First-principles data

harmonic transition-state theory on optB88-vdW//rev-vdW-DF2 predicts that BBB* dissociation to B2* + B* at the (10-15) surface of ruthenium (remark: the same calculation in rev-vdW-DF2 missed its lab check on barriers) has a log10 of the forward rate constant in s⁻¹ (200 °C) of 5.9, a log10 of the forward rate constant in s⁻¹ (300 °C) of 7.1, a log10 of the forward rate constant in s⁻¹ (400 °C) of 7.9 and a log10 of the backward rate constant in s⁻¹ (300 °C, per site at unit coverages) of 8.9.
harmonic transition-state theory on optB88-vdW//rev-vdW-DF2 predicts that HN(CH3)2* dissociation to N(CH3)2* + H* at the (111) surface of iridium (remark: the same calculation in rev-vdW-DF2 missed its lab check on barriers) has a log10 of the forward rate constant in s⁻¹ (200 °C) of 3.6, a log10 of the forward rate constant in s⁻¹ (300 °C) of 5.3, a log10 of the forward rate constant in s⁻¹ (400 °C) of 6.5, a log10 of the backward rate constant in s⁻¹ (300 °C, per site at unit coverages) of 7.3 and a log10 of the reaction probability per collision from the gas (300 °C) of 0.0.
harmonic transition-state theory on optB88-vdW//rev-vdW-DF2 gives HCl* → Cl* + H* on Cl-precovered Mo(321) (9.0 Cl atoms/nm²) (1.11 nm² cell) (remark: the same calculation in rev-vdW-DF2 missed its lab check on clean surfaces' barriers; the layer rearranges into a higher form than its reference, and a lower one may exist; the saddle is mainly another motion than the bond's breaking) a log10 of the forward rate constant in s⁻¹ (200 °C) of 5.7, a log10 of the forward rate constant in s⁻¹ (300 °C) of 6.9, a log10 of the forward rate constant in s⁻¹ (400 °C) of 7.7, a log10 of the backward rate constant in s⁻¹ (300 °C, per site at unit coverages) of -1.3 and a log10 of the reaction probability per collision from the gas (300 °C, if the layer doesn't block it) of -5.1.
harmonic transition-state theory on optB88-vdW//rev-vdW-DF2 gives the dissociation step CH2OH(a) → CH2(a) + OH(a) on the Si-terminated (10-11) slab of hexagonal MoSi2 (remark: the same calculation in rev-vdW-DF2 missed its lab check on barriers; the surface itself rearranges) a log10 of the forward rate constant in s⁻¹ (200 °C) of 6.3, a log10 of the forward rate constant in s⁻¹ (300 °C) of 7.6 and a log10 of the forward rate constant in s⁻¹ (400 °C) of 8.5.
harmonic transition-state theory on rev-vdW-DF2 gives surface decomposition of BBB* to B2* + B* on the Al termination of θ-CuAl2(001) (remark: this method missed its lab check on barriers; the saddle has no imaginary mode on a rigid slab) a log10 of the forward rate constant in s⁻¹ (200 °C) of 5.2, a log10 of the forward rate constant in s⁻¹ (300 °C) of 6.6, a log10 of the forward rate constant in s⁻¹ (400 °C) of 7.5 and a log10 of the backward rate constant in s⁻¹ (300 °C, per site at unit coverages) of 8.5.
harmonic transition-state theory on RPBE//rev-vdW-DF2 gives the elementary step CHC(CF3)O* + O* → CC(CF3)O* + OH* on Rh(111) a log10 of the forward rate constant in s⁻¹ (200 °C, per site at unit coverages) of -1.0, a log10 of the forward rate constant in s⁻¹ (300 °C, per site at unit coverages) of 1.5, a log10 of the forward rate constant in s⁻¹ (400 °C, per site at unit coverages) of 3.3 and a log10 of the backward rate constant in s⁻¹ (300 °C, per site at unit coverages) of 3.7.
harmonic transition-state theory on rev-vdW-DF2 predicts that the loss of SiCl from cyclo[C(CH3)(SiCl)CHCHCHCH](a) to give MeCp(a) + SiCl(a) on PtSi (Si-terminated (011) surface, cell edges b < a < c) (remark: this method missed its lab check on barriers; the surface itself rearranges; no saddle, as the path falls straight to the products) has a log10 of the forward rate constant in s⁻¹ (200 °C) of 6.8, a log10 of the forward rate constant in s⁻¹ (300 °C) of 8.1 and a log10 of the forward rate constant in s⁻¹ (400 °C) of 9.0.
harmonic transition-state theory on r2SCAN+rVV10//rev-vdW-DF2 gives the step c-[C(CH2CH3)(SiI3)CHCHCHCH](ad) → c-[C(CH2CH3)(SiI2)CHCHCHCH](ad) + I(ad) on the Si-terminated (011) facet of IrSi (b < a < c) (remark: the same calculation in rev-vdW-DF2 missed its lab check on barriers) a log10 of the forward rate constant in s⁻¹ (200 °C) of 0.3, a log10 of the forward rate constant in s⁻¹ (300 °C) of 2.7, a log10 of the forward rate constant in s⁻¹ (400 °C) of 4.4, a log10 of the backward rate constant in s⁻¹ (300 °C, per site at unit coverages) of -19.2 and a log10 of the reaction probability per collision from the gas (300 °C) of 0.0.